DFT results

1. amorphous-phase Nb<sub>2</sub>O<sub>5</sub>, reaction Nb-O + CH3OH → Nb-OCH3 + H-O of one molecule with one Nb-O bond, at the transition state for one representative 2.15 Å Nb–O bond, attacked Nb coordinated by 6 O, leaving O by 3 Nb at 118° and 131° to that bond: r2SCAN+rVV10 (remark: a learned potential made the glass; other bonds change too; the attacked bond doesn't fully break) Bader charge on Nb at the site of attack 2.85 e, leaving O Bader charge -1.30 e, Bader charge of the oxygen from the molecule -1.16 e, Bader charge on the transferred H atom 0.66 e